Simulation summary

La2LuAlO6 in No. 187 by mBJ (remark: doubtful) => reciprocal of the direction-averaged inverse hole effective mass 2.748 m₀
YbReMnSb2 in No. 156, uniaxial strain ∥ [0001]: +0.75% by GGA-PBE (remark: 4f moments left out) => magnetization M 0.5 μB per atom
NaYF4 in No. 166, at the lattice parameters of NaInF4 by HSE06@PBE => calculated smallest valence-to-conduction band gap at the same k-point 9.539 eV
NbCrCN in No. 156 by GGA-PBEsol => mean atomic volume 10 A^3/atom
CoPt2Ni in Pmmm, +3% biaxial strain in the (100) plane, other dimensions held by revPBE => electronic density of states near the Fermi level (within about 0.2 eV) 1.171 states/eV per atom, average electron speed at the Fermi level 3.100 10⁵ m/s, spin polarization around the Fermi energy -61.83 %, maximum atom-resolved spin moment 2.003 μB
Si5CGe4 in Imm2, +1.5% biaxial strain in the (001) plane by GFN1-xTB (tight binding) (remark: without LO-TO splitting) => highest optical phonon frequency at Γ 599 cm⁻¹
KLaHfNbO6 in No. 216 by TPSS => electronic density of states near the Fermi level (within about 0.2 eV) 0.246 states/eV per atom
HfCoGa5 in P4/mmm, -0.5% biaxial strain in the (001) plane by MACE-MPA-0 (machine-learned potential) => mean atomic volume 16 A^3/atom